First-principles data

compound & symmetry & method & shear modulus [GPa] & Young's modulus [GPa] \\
\hline
tetragonal barium zinc germanide (BaZnGe₃) & I4mm & r²SCAN & 27 & 71 \\
Mg15NiO16 & P4/mmm & r2SCAN+U & 134 & 317 \\
MgBeBN & P-3m1 & r²SCAN & 135 & 323 \\
orthorhombic niobium molybdenum silicide (NbMoSi) & Fmmm & GGA-PBEsol & 111 & 287 \\
MgScS2 & R-3m & r²SCAN & 59 & 146 \\
rhombohedral BeGaAsTe & R3m & r2SCAN+rVV10 & 44 & 109 \\
orthorhombic lanthanum chromium oxide (LaCr₃O₆) & Pnma & r2SCAN+U & 93 & 240 \\
cubic samarium palladium antimonide (Sm₃Pd₈Sb₄) & Fm3̄m & r²SCAN & 32 & 89 \\
orthorhombic intermetallic WRe₈Ir & Amm2 & r²SCAN & 176 & 456 \\
tetragonal iron aluminum silicide (Fe₅AlSi₄) & P4/mmm & r²SCAN & 157 & 391 \\
monoclinic Cs₂CuCdInS₄ & Cc & r²SCAN & 14 & 35 \\
tetragonal ordered W₀.₅Mo₀.₅O₂ & P4̄2₁m & r2SCAN+U & 91 & 241 \\